BaNiS$_{2}$ (P4/nmm) by r2SCAN+rVV10 -> largest atom-resolved magnetic moment 1.01 μB, magnetization 0.00 T, FM stabilisation energy against the most favourable competing order -52 meV per magnetic atom
Tl$_{2}$CdPdF$_{6}$ (Fm-3m) by r²SCAN -> largest atom-resolved magnetic moment 1.39 μB, magnetization 0.00 T, FM stabilisation energy against the most favourable competing order -25.1 meV per magnetic atom
platinum trifluoride (PtF$_{3}$) (R-3) by r²SCAN -> largest atom-resolved magnetic moment 1.24 μB, magnetization 0.22 T, FM stabilisation energy against the most favourable competing order 6 meV per magnetic atom; vs lab value: saturation moment per atom = 0.2 μB (LiSbF6 type, 4.2 K, magnetization vs 1/H)
manganese orthosilicate (Mn$_{2}$SiO$_{4}$) (I-42m) by r2SCAN+U -> largest atom-resolved magnetic moment 4.10 μB, magnetization 0.00 T, FM stabilisation energy against the most favourable competing order -50.9 meV per magnetic atom; vs lab value: Mn2SiO4 (tephroite, Pnma): ordered moment = 4.33 μB (single crystal, for Mn, 20 K, M2 site, antiferromagnetic component, in applied magnetic field, polarized neutron diffraction)
NaMg$_{2}$MnO$_{4}$ (P4/mbm) by GGA-PBE -> largest atom-resolved magnetic moment 3.15 μB, magnetization 0.57 T, absolute value of the spin polarization at E$_{F}$ 99 %, FM stabilisation energy against the most favourable competing order 19 meV per magnetic atom
CsCoFeO$_{4}$ (I-4) by r²SCAN -> largest atom-resolved magnetic moment 3.73 μB, magnetization 0.82 T
Ba2MnO2(CO3) (Pmc21) by r²SCAN -> largest atom-resolved magnetic moment 3.97 μB, magnetization 0.00 T, FM stabilisation energy against the most favourable competing order -75 meV per magnetic atom
RbFe2OF5 (Imma) by r2SCAN+U -> largest atom-resolved magnetic moment 4.06 μB, magnetization 0.00 T, FM stabilisation energy against the most favourable competing order -131 meV per magnetic atom
RbCoO$_{2}$ (Pca2$_{1}$) by PBE+U -> largest atom-resolved magnetic moment 2.56 μB, magnetization 0.00 T, FM stabilisation energy against the most favourable competing order -161 meV per magnetic atom
Ti2O3 (C2/c) by r2SCAN+U+rVV10 -> largest atom-resolved magnetic moment 0.61 μB, magnetization 0.00 T, FM stabilisation energy against the most favourable competing order -108 meV per magnetic atom
Ti$_{3}$Te (I-4) by r²SCAN -> largest atom-resolved magnetic moment 0.11 μB, magnetization 0.03 T, absolute value of the spin polarization at E$_{F}$ 10 %, FM stabilisation energy against the most favourable competing order 1 meV per magnetic atom
Ce$_{2}$CuSi$_{3}$ (P6/mmm) by r²SCAN (remark: the magnetic order is undecided) -> largest atom-resolved magnetic moment 0.95 μB, magnetization 0.20 T, absolute value of the spin polarization at E$_{F}$ 46 %, FM stabilisation energy against the most favourable competing order 3 meV per magnetic atom